4H-SiC (space group P63mc), Mg on Si's site next to Mg on Si's site, 4H polytype, charge 0, spin 2, on the hexagonal site of Si and the quasi-cubic site of Si, about C1 symmetry, nucleus: Mg with 4 C at 2.05 to 2.15 Å, part of the defect, 2.09 Å from the atom with the most spin by HSE06 hybrid DFT (remark: a state with opposed spins is lower; the ground state is unsure; the isotropic part lacks core polarization) → isotropic ²⁵Mg hyperfine coupling a 3.10 MHz, axial ²⁵Mg hyperfine coupling b (A∥ = a + 2b) -0.69 MHz
diffusive transport of nitrogen along the Σ5[001](310) symmetric tilt GB in tungsten (bcc) by DFT (PBEsol) (remark: the same calculation in r2SCAN missed its lab check) → energy of the substitutional N above the most stable state of N there 1.92 eV, energy of the interstitial N above the most stable state of N there 0.00 eV
Ga2O3 with an amorphous structure, one triplet O2 molecule, at one cell's bottleneck, in a ring of 5 Ga and 5 O atoms, centred 1.44 Å from the nearest atom of the undisturbed glass, closest contact O to Ga 2.17 Å, at the transition state by r2SCAN+rVV10 (remark: a learned potential made the glass; bonds of the glass change; the search can miss sites where the gas takes an electron or reacts; the gas is partly an ion, which semilocal DFT favours) → harmonic wavenumber of the guest with the glass held still (highest mode) 1300 cm-1, harmonic wavenumber of the guest with the glass held still (2nd highest mode) 340 cm-1, harmonic wavenumber of the guest with the glass held still (3rd highest mode) 320 cm-1, harmonic wavenumber of the guest with the glass held still (4th highest mode) 290 cm-1, harmonic wavenumber of the guest with the glass held still (5th highest mode) 260 cm-1
quartz (SiO2) (space group #154), Al_Si–Hf_Si center, charge state 0, total spin 1/2, approximate point group C1 by r2SCAN on HSE06 geometries (remark: HSE06, which gave the structure, may spread the hole too far) → net spin on all the Al atoms -0.01 electrons, net spin on all the Hf atoms -0.01 electrons, net spin on all the O atoms 1.02 electrons, net spin on all the Si atoms 0.00 electrons
gaseous SiEt(OMe)2, name: ethyldimethoxosilicon by binary-encounter-Bethe (BEB) theory on G0W0 levels//ωB97X-D3(BJ) (remark: not checked against measurements) → total electron-impact ionization cross section at 8 eV 0.0571 Å², total electron-impact ionization cross section at 10 eV 0.329 Å², total electron-impact ionization cross section at 12 eV 0.791 Å², total electron-impact ionization cross section at 15 eV 2.49 Å², total electron-impact ionization cross section at 20 eV 6.54 Å², total electron-impact ionization cross section at 30 eV 12.6 Å²
a-In–Ga–Zn–O with cation ratio In:Ga:Zn = 2:1:3, O atom (bonded to 3 In and 1 Zn; 3.36 Å from the defect) at an O vacancy (charge 0; the missing O was bonded to 2 In and 2 Zn; nearest metals In at 1.3 Å, Zn at 2.1 Å, In at 2.4 Å, Zn at 3.1 Å and Zn at 3.1 Å) by HSE06 on r2SCAN geometries (remark: such values missed their lab check; a learned potential made the glass) → quadrupole coupling C_Q of ¹⁷O 2.45 MHz
alpha-Al2O3 (space group #167), Pt_i center, overall spin moment 0 μB when the defect charge is 0, 1 μB when it is -1, metastable arrangement when it is 0 by HSE06 hybrid DFT (remark: one charge is never the lowest (negative U); one vibration describes it poorly; from an extrapolated curve; such values missed their lab check) → Huang Rhys factor (charge -1, from the geometry of charge 0) 79
a-In–Ga–Zn–O with cation ratio In:Ga:Zn = 1:1:4, O atom (bonded to 1 In, 1 Ga and 1 Zn; 3.26 Å from the defect) at an O vacancy (charge 0; the missing O was bonded to 2 In and 2 Zn; nearest metals In at 1.5 Å, Zn at 1.8 Å, Zn at 2.2 Å, Ga at 3.0 Å and In at 3.1 Å) by HSE06 on r2SCAN geometries (remark: such values missed their lab check; a learned potential made the glass) → quadrupole coupling C_Q of ¹⁷O 3.99 MHz
clean Pt(111) surface, Cl atom (in AlCl2; bonded to Al, and to Pt of the surface) of the adsorbed product of the step AlCl3 → AlCl2* + Cl*, surface coverage 0.94 nm⁻² by r2SCAN+rVV10 (remark: the program warned about the relaxation's electronic state; the product may have lower forms) → bond length Cl-Al 2.21 Å, bond length Cl-Pt (to the surface) 2.55 Å, height above the adsorbate-free surface's top heavy atom 2.6 Å
Ta2Si (space group #140), freestanding [110]-oriented nanowire, 0.65 nm in diameter,, wire stoichiometry Ta12Si6, 18 atoms in the 1D unit cell by r2SCAN meta-GGA (remark: magnetic here, unlike the bulk, perhaps spuriously) → largest atomic magnetic moment 0.24 μB, lowest atomic magnetic moment (negative if opposed to the largest) -0.24 μB, net sum of the atomic magnetic moments (per 18-atom cell) 0.00 μB
a shorted capacitor of polar (Pca21) HfO2 (001) between Ti-ended TiN(111) electrodes, 8 cation planes thick, rock-salt TiN strained to fit the film, abrupt single-domain model, polarization counted from cubic fluorite, with 1/2 O removed and 1/2 N added for each outermost cation at its top interface by spin-polarized r2SCAN+rVV10 on geometries relaxed without spin (remark: not checked against measurements) → energy difference between the polarities (polarized up minus down) -0.10 J/m²
Zn-doped GaSb (F-43m, 5.5×10²⁰ cm⁻³, 3.12% of Ga sites substituted), neutral dopants in a periodic supercell, lattice constants fixed at the undoped r2SCAN+rVV10 values, without SOC by LAK on r2SCAN geometries (remark: not checked against measurements) → dopant scattering potential for holes (rms matrix element times cell volume, between states 0.52 Å⁻¹ apart and 0.30 eV from the band edge) 48 eV Å³
gaseous AsH2(NHMe), name: (methylamino)arsine by G0W0@ωB97X-D3(BJ)//ωB97X-D3(BJ) → binding energy of occupied level 1 (counted from the highest, with levels of like energy grouped) 9.4 eV, binding energy of occupied level 2 (counted from the highest, with levels of like energy grouped) 9.9 eV, binding energy of occupied level 3 (counted from the highest, with levels of like energy grouped) 12.7 eV, binding energy of occupied level 4 (counted from the highest, with levels of like energy grouped) 13.1 eV, binding energy of occupied level 5 (counted from the highest, with levels of like energy grouped) 14.6 eV, binding energy of occupied level 6 (counted from the highest, with levels of like energy grouped) 15.1 eV
centrosymmetric orthorhombic (Pbcn) HfO2 with Sc dopants on 6.25% of the metal sites and dopant-compensating vacancies on 1.56% of the O sites, epitaxially strained to the (111) plane of the polar phase at +3% biaxial strain, in its own lowest-energy orientation, single Hf30Sc2O63 SQS by r2SCAN+rVV10 (remark: not checked against measurements) → computed band gap (counting any defect levels) 4.25 eV
layer of SiO2 on top of Si3N4, Si atom (bonded to 2 O at 1.63 to 1.66 Å, 1 N at 1.72 Å and 1 Si at 2.30 Å; 1.4 Å from the defect's centre; 0.5 Å into the amorphous SiO2 from the interface) at an O vacancy (charge 0; 0.2 Å into the amorphous SiO2 from the interface) in a stack by HSE06 hybrid DFT (remark: one small model of the interface) → intrinsic-atomic-orbital (IAO) charge of Si (ground state) 1.33 e
pristine monoclinic HfO2(001), F atom (bonded to Si) of intact adsorbed SiF4, surface coverage 0.95 nm⁻² by PBEsol ΔSCF on r2SCAN+rVV10 geometries (remark: not checked against measurements; the surface is metastable, as it has a lower form; at best metastable, as a reacted form is lower; a bond of the surface opens) → core-level F 1s binding-energy shift (relative to F bonded to Si in gaseous SiF4) -1.79 eV
aqueous reaction H2F2O2Si2 (SMILES F[Si]1(F)O[SiH2]O1) + H3PO4 → SiF2(OSiH2OH)(OP(O)(OH)2), pure water as a continuum only, non-dissociated solutes at 1 mol/L by LC-ωPBE-D3(BJ)/SMD//B3LYP-D4 (remark: checked against only a few measurements) → Gibbs energy of reaction at 25 °C -95.1 kJ/mol
a shorted capacitor of polar (Pca21) Hf0.5Zr0.5O2 (001) between Au(110) electrodes, 8 cation planes thick, ordered alloy, fcc Au strained to fit the film, abrupt single-domain model, polarization counted from cubic fluorite by TASK on r2SCAN+rVV10 geometries (remark: the same calculation in HSE06 missed its lab check; the electrode is strained by up to 6.0%; an electrode reconstructed) → electron barrier (interface that the polarization points away from) 3.50 eV, electron barrier (interface that the polarization points toward) 3.57 eV, hole barrier (interface that the polarization points away from) 1.91 eV, hole barrier (interface that the polarization points toward) 1.84 eV
gaseous Ti(OMe)3(OSiMe3)⁺, doublet, cation of: trimethoxo(trimethylsiloxo)titanium by ωB97X-D3(BJ) → Hirshfeld charge on the Ti atom 0.70 e, least positive Hirshfeld charge on one methoxo ligand -0.11 e, most positive Hirshfeld charge on one methoxo ligand -0.07 e, Hirshfeld charge on the trimethylsiloxo ligand 0.55 e, Hirshfeld spin population on the Ti atom 0.00, Hirshfeld spin population on each methoxo ligand 0
zinc-blende BN, C_N–V_B center, charge 0, spin 1, about C3v symmetry, nucleus: B with 4 N at 1.53 to 1.58 Å, 1.53 Å from the atom with the most spin, mean of 6 alike by HSE06 hybrid DFT (remark: in a test radical the isotropic part was over 25% off the all-electron value) → isotropic ¹¹B hyperfine coupling a -7.72 MHz, axial ¹¹B hyperfine coupling b (A∥ = a + 2b) 1.45 MHz
(001) facet of SnF4, reaction Sn* + 4 F* + 3 HNMe2(g) → Sn vacancy + SnF(NMe2)3(g) + 3 HF(g) at a top Sn atom (originally bonded to 6 F), in-plane supercell area: 1.65 nm2 by RPBE//r2SCAN+rVV10 (remark: r2SCAN+rVV10 missed its lab check on which materials etch) → overall reaction energy per atom removed 3.38 eV
dissociation RuCl2(CO)3* → RuCl(CO)3* + Cl* on the mixed Ru/Si-terminated RuSi(110) surface (CsCl structure) precovered with 3.1 N(CH3)2 per nm², periodic surface cell of 0.97 square nanometres by RPBE//rev-vdW-DF2 (remark: the barrier may be too high, as the path starts above the reactants' lowest state; the surface itself rearranges) → energy of the transition state relative to the gas-phase reactant 0.87 eV, energy of the transition state less that on the clean surface, both relative to the gas 1.86 eV
a-InGaZnO4 (cooling rate 270 K/ps), Ga atom (bonded to 4 O; to 5 O without the defect; 2.96 Å from the defect) at an O vacancy with one H 3.6 Å away (charge -1; as H on metal; the missing O was bonded to 2 In and 1 Ga; the metals nearest to the vacant site are Zn at 1.5 Å, In at 1.9 Å, Zn at 2.1 Å, Zn at 2.6 Å and Ga at 3.0 Å) by LAK on r2SCAN geometries (remark: such values missed their lab check; a learned potential made the glass; metals trap two of the electrons, and in HSE06 such forms are almost never as stable as charge +1; includes a lasting rearrangement of the glass) → quadrupole coupling C_Q of ⁷¹Ga 13.8 MHz
the reaction cyclo[CH2CH2CH2CHCH]* → cyclo[CH2CH2CHCHCH]* + H* on Ir(100) by harmonic transition-state theory on RPBE//rev-vdW-DF2 → log10 of the forward rate constant in s⁻¹ (200 °C) 8.3, log10 of the forward rate constant in s⁻¹ (300 °C) 9.1, log10 of the forward rate constant in s⁻¹ (400 °C) 9.7, log10 of the backward rate constant in s⁻¹ (300 °C, per site at unit coverages) 6.3, log10 of the reaction probability per collision from the gas (300 °C) -4.0
bare monoclinic ZrO2(001), etch step *ZrCl3 + *O + HCl(g) → *ZrCl3-Cl + *O-H (HCl splitting its H-Cl bond; once the site has reacted with 3 HCl), 1.07 nm² cell by HSE06-D3(BJ)//r2SCAN+rVV10 (remark: not checked against measurements; the surface is metastable, as it has a lower form) → adsorption energy before reaction (negative if bound) -0.40 eV
bare AlAs (001) slab with a c(4×4)β surface reconstruction, reaction AsH2C(CH3)3(g) → AsHC(CH3)3* + H* (dissociative adsorption) at the two atoms of one dimer (bare As and bare As), site: central dimer of a block, cell area: 1.28 nm² by transition-state theory on r2SCAN+rVV10 (remark: this method missed its lab check on barriers) → log10 of the rate constant of crossing the barrier in s⁻¹ (from the adsorbed state, 400 °C) 0.2, log10 of the rate constant of crossing the barrier in s⁻¹ (from the adsorbed state, 550 °C) 2.5, log10 of the rate constant of crossing the barrier in s⁻¹ (from the adsorbed state, 700 °C) 4.1
a-In-Ga-O (cation ratio In:Ga = 2:1), Ga atom (bonded to 4 O; 3.29 Å from the defect) at an O vacancy holding two H (charge 0; as two H on metals; the missing O was bonded to 1 In and 2 Ga; nearest metals Ga at 2.0 Å, Ga at 2.1 Å, In at 2.4 Å, In at 2.9 Å and Ga at 3.6 Å) by r2SCAN meta-GGA (remark: not checked against measurements; a learned potential made the glass; with the core hole its sign may differ) → initial-state Ga 1s binding-energy shift (relative to its element's mean in the defect-free film) 0.34 eV, initial-state Ga 1s binding-energy shift (relative to the same atom without the defect) -0.04 eV
H interstitial at the coincidence-site interface between NiSi2(111) (Si-terminated) and TiN(111) (N-terminated), solute coverage 1 atom per 0.88 nm², 7:12 coincidence cell, 10.9° rotation, TiN strained -2.8% and -2.8% by r2SCAN meta-GGA (remark: not checked against measurements; an idealized interface, with no sites tried inside the TiN; the conductor would break within itself first; the fracture surfaces are metastable) → free-surface segregation energy from an interstitial site in bulk NiSi2 (negative if bound) (solute on the NiSi2 fracture surface) -2.62 eV
a-In–Ga–Zn–O with cation ratio In:Ga:Zn = 2:3:1, In atom (bonded to 6 O at 2.09 to 2.32 Å), defect-free, melt-quenched sample 3 by r2SCAN with semicore states (remark: such values missed their lab check, which had only other elements; a learned potential made the glass) → quadrupole coupling C_Q of ¹¹⁵In 201 MHz
TaBr* decomposition into Ta* and Br* on the Si-terminated (10-12) surface of TaSi2 precovered with 3.9 Cl atoms per nm², periodic surface cell of 1.53 square nanometres by rev-vdW-DF2 (remark: this method missed its lab check on clean surfaces' barriers; an adsorbed state may be short-lived; only an estimate, as no saddle converged) → reverse activation barrier from the separately adsorbed products 0.55 eV
a shorted capacitor of polar (Pca21) Hf0.5Zr0.5O2 (001) between Mo(110) electrodes, 8 cation planes thick, ordered alloy, bcc Mo strained to fit the film, abrupt single-domain model, polarization counted from cubic fluorite, with Zn in place of all the outermost cations and 1 O removed for each outermost cation at its top interface by PBEsol on r2SCAN+rVV10 geometries (remark: not checked against measurements; such voltages were far off in lab checks, mostly with the wrong sign) → built-in voltage (top electron barrier minus bottom, at zero displacement field) 0.58 V
Mo (space group #229), interstitial-interstitial C–H complex, supercell size: 108 sites by PBEsol on rescaled r2SCAN geometries (remark: not checked against measurements; the interaction reaches far, so further shells and periodic images may matter) → binding energy (of the most stable configuration found, positive if they attract) 0.102 eV